DFT results

Q: What does r²SCAN give for hexagonal LaNiP (space group P63/mmc, no. 194)?
A: The magnetic moment per atom is 0.00 Bohr magnetons per atom.

Task: estimate the HSE06+D3 result for rhombohedral CsNaMg(CO3)2 (space group R-3, no. 148).
Answer: computed band gap Eg 5.55 eV

Q: What does r²SCAN give for the (10-11) facet of rhombohedral KNi12B6 (space group R-3m, no. 166) (spin-paired calculation)?
A: The surface energy per unit area is 1.86 J m⁻².

Q: What does r²SCAN give for LaIrSi (space group I41md)?
A: The ΔEf is -1.03 eV/atom.

Task: estimate the HSE (33% exact exchange) defect energies in mass action result for SnS:Na (10% SnSe, [Na] = 10^17.8 cm⁻³, growth temperature 300 °C, anion share 0.85).
Answer: log10 hole carrier concentration (cm-3) 18.04 and supersaturation expressed as a chemical potential difference -0.256 eV

Task: estimate the PBE result for the (221) surface of CuAu3 (space group Pm-3m).
Answer: surface energy per unit area 0.91 J m⁻²

Task: estimate the vdW-DF3-opt2 result for trigonal Ac2BiI2 (space group P-3m1, no. 164).
Answer: energy of exfoliation 12.9 meV/Å²

Task: estimate the PBE result for the Ir Σ5(310) grain boundary co-doped with B and H.
Answer: GB energy -0.076 J m⁻², segregation energy E_seg of the most weakly bound solute atom -0.741 eV and excess volume per GB area ΔV/A 0.632 angstrom

Q: What does HSE06 (33% exact exchange in cubic BN) with charge corrections give for a crystal of BAs grown at anion share 0.5 and a temperature of 900 °C, with beryllium doping of 10^18.73 per cm³?
A: The acceptor level EA is 0.0488 eV.

Task: estimate the r2SCAN (Freysoldt) result for polar HfO2 with an O3c vacancy next to La and Sr (Δμ(O) = −2 eV).
Answer: trap depth of the first electron 1.30 eV, first-electron lattice relaxation energy E_rel 0.840 eV and binding energy E_bind 2.86 eV

Q: What does r²SCAN give for orthorhombic PtIn (space group Immm, no. 71)?
A: The mass density is 12.51 g/cm³, the E_hull (compound itself excluded from the hull) is 69 meV/atom, the energy of cohesion is 4.60 eV/atom and the DOS at EF is 0.41 per eV per atom.

Q: What does NEVPT2 give for monoclinic Cs6LaSc(AsO4)4 (space group Pm, no. 6)?
A: The Cr³⁺ ⁴T2 band energy is 1.43 eV and the ⁴A2→⁴T1(F) transition energy of Cr³⁺ is 2.30 eV.

Task: estimate the r2SCAN+rVV10 result for orthorhombic LaNi (space group Cmcm, no. 63).
Answer: mass density 7.37 g/cm³, energy of cohesion 4.82 eV/atom and DOS at EF 0.771 per eV per atom

Task: estimate the r²SCAN result for BaIrB2 (space group Amm2).
Answer: ΔEf -0.25 eV/atom

Task: estimate the PBE result for the (10-14) facet of rhombohedral SrCu2Ga (space group R-3m, no. 166).
Answer: work function φ 3.20 eV

Q: What does PBE give for Pt/Rh(111) at +1% strain, 150 °C, 100 Pa (remark: counted from water less hydrogen)?
A: The O adsorbate energy is 1.85 eV.